[r²SCAN+rVV10] C9H20N4 in Cmc2_1: mean Bader charge (C) = 0.05 e, mean Bader charge (H) = 0.07 e, mean Bader charge (N) = -0.48 e
[DFT (r2SCAN)] Ag3 Yb5 in I4/mcm: mean Bader charge (Yb) = 1.04 e, mean Bader charge (Ag) = -1.73 e
[DFT (r2SCAN)] AlB2-type ThAl2: mean Bader charge (Th) = 1.39 e, mean Bader charge (Al) = -0.70 e
[DFT (r2SCAN)] Ga1 In6 Mg1 in P4/mmm: mean Bader charge (Mg) = 1.43 e, mean Bader charge (In) = -0.22 e, mean Bader charge (Ga) = -0.10 e
[DFT (r2SCAN)] neodymium sesquioxide (Nd2O3) in Ia-3: mean Bader charge (Nd) = 2.16 e, mean Bader charge (O) = -1.44 e
[DFT (r2SCAN)] La1 Rh1 Sn1 in Pnma: mean Bader charge (La) = 1.36 e, mean Bader charge (Rh) = -1.21 e, mean Bader charge (Sn) = -0.15 e
[r²SCAN+rVV10] Sn1 Sr2 Te3 in Immm: mean Bader charge (Sr) = 1.47 e, mean Bader charge (Sn) = 0.77 e, mean Bader charge (Te) = -1.24 e
[r²SCAN+rVV10] Be1 Mn1 Te3 Tl1 in Cmcm: mean Bader charge (Tl) = 0.50 e, mean Bader charge (Be) = 1.54 e, mean Bader charge (Mn) = 0.98 e, mean Bader charge (Te) = -1.01 e
[r²SCAN+U] Sr2Np2O7 in P21/m: mean Bader charge (Sr) = 1.64 e, mean Bader charge (Np) = 2.68 e, mean Bader charge (O) = -1.24 e
[r²SCAN+rVV10] Ca2 Mg1 Sn3 Te6 in C2/m: mean Bader charge (Ca) = 1.45 e, mean Bader charge (Mg) = 1.62 e, mean Bader charge (Sn) = 0.78 e, mean Bader charge (Te) = -1.14 e
[r²SCAN+U+rVV10] C12H24Cl2N4NiO18Sr2 in P-1: mean Bader charge (Cl) = -0.76 e
[DFT (r2SCAN)] Au1 Ga1 Hf1 in P-6m2: mean Bader charge (Hf) = 1.70 e, mean Bader charge (Au) = -1.52 e, mean Bader charge (Ga) = -0.17 e
[r²SCAN+rVV10] Cl1 In1 Ra3 S4 in I4/mcm: mean Bader charge (Ra) = 1.55 e, mean Bader charge (In) = 1.30 e, mean Bader charge (S) = -1.27 e, mean Bader charge (Cl) = -0.85 e
[DFT (r2SCAN)] wurtzite ZnS in P63mc: mean Bader charge (Zn) = 0.97 e, mean Bader charge (S) = -0.97 e
[DFT (r2SCAN)] Ge4 La2 Ni3 Pt1 in P-4m2: mean Bader charge (La) = 1.55 e, mean Bader charge (Ni) = -0.36 e, mean Bader charge (Pt) = -1.08 e, mean Bader charge (Ge) = -0.23 e
[DFT (r2SCAN)] In2 Si2 Ti5 in Cmce: mean Bader charge (Ti) = 1.14 e, mean Bader charge (In) = -1.05 e, mean Bader charge (Si) = -1.80 e
[DFT (r2SCAN)] ZrTi2In4 in I4/mmm: mean Bader charge (Zr) = 1.26 e, mean Bader charge (Ti) = 0.98 e, mean Bader charge (In) = -0.81 e
[DFT (r2SCAN)] C2 Ga1 S1 V4 in P-6m2: mean Bader charge (V) = 1.34 e, mean Bader charge (Ga) = -0.62 e, mean Bader charge (C) = -1.79 e, mean Bader charge (S) = -1.15 e
[DFT (r2SCAN)] Ca3ScPd4 in P4/mmm: mean Bader charge (Ca) = 1.33 e, mean Bader charge (Sc) = 1.61 e, mean Bader charge (Pd) = -1.40 e
[r²SCAN+rVV10] Ag2 S1 Se2 Sn1 in Cmc2_1: mean Bader charge (Ag) = 0.36 e, mean Bader charge (Sn) = 1.38 e, mean Bader charge (Se) = -0.62 e, mean Bader charge (S) = -0.85 e
[r²SCAN+rVV10] C6H5Ag2ClO5S in P21/c: mean Bader charge (Ag) = 0.69 e, mean Bader charge (H) = 0.32 e, mean Bader charge (C) = 0.08 e, mean Bader charge (O) = -1.32 e, mean Bader charge (S) = 3.37 e, mean Bader charge (Cl) = -0.23 e
[DFT (r2SCAN)] NbCoIrZn in F-43m: mean Bader charge (Nb) = 1.37 e, mean Bader charge (Co) = -0.12 e, mean Bader charge (Ir) = -1.53 e, mean Bader charge (Zn) = 0.28 e
[DFT (r2SCAN)] Rh2 Sb1 Sc1 in Fm-3m: mean Bader charge (Sc) = 1.58 e, mean Bader charge (Rh) = -0.85 e, mean Bader charge (Sb) = 0.12 e
[r²SCAN+rVV10] Cs1 Cu1 Pu1 S3 in Cmcm: mean Bader charge (Cs) = 0.82 e, mean Bader charge (Cu) = 0.48 e, mean Bader charge (Pu) = 1.90 e, mean Bader charge (S) = -1.07 e
[DFT (r2SCAN)] Ca3 Hf3 N8 W1 in R-3m: mean Bader charge (Ca) = 1.47 e, mean Bader charge (Hf) = 2.40 e, mean Bader charge (W) = 2.58 e, mean Bader charge (N) = -1.77 e
[r²SCAN+rVV10] Ag1 Cl6 Ra2 in P2_1/c: mean Bader charge (Ag) = 0.81 e, mean Bader charge (Ra) = 1.66 e, mean Bader charge (Cl) = -0.69 e
[DFT (r2SCAN)] Au2 La1 Mg2 Zn2 in R-3m: mean Bader charge (La) = 1.56 e, mean Bader charge (Mg) = 1.51 e, mean Bader charge (Au) = -2.12 e, mean Bader charge (Zn) = -0.17 e
[DFT (r2SCAN)] Co2 Ga1 W1 in P4/mmm: mean Bader charge (Co) = -0.33 e, mean Bader charge (W) = 0.44 e, mean Bader charge (Ga) = 0.22 e
[DFT (r2SCAN)] Cs2 Ir1 Na2 O4 in C2/m: mean Bader charge (Cs) = 0.81 e, mean Bader charge (Na) = 0.87 e, mean Bader charge (Ir) = 1.37 e, mean Bader charge (O) = -1.18 e
[DFT (r2SCAN)] H4 K2 Pd1 in I4/mmm: mean Bader charge (K) = 0.82 e, mean Bader charge (Pd) = -0.09 e, mean Bader charge (H) = -0.39 e
[DFT (r2SCAN)] LiNdGeO4 in Pbcn: mean Bader charge (Li) = 0.89 e, mean Bader charge (Nd) = 2.25 e, mean Bader charge (Ge) = 2.44 e, mean Bader charge (O) = -1.40 e
[r²SCAN+rVV10] (H3O)Al(H5O2)F5·2H2O in Pc: mean Bader charge (Al) = 2.64 e, mean Bader charge (O) = -1.26 e, mean Bader charge (H) = 0.66 e, mean Bader charge (F) = -0.86 e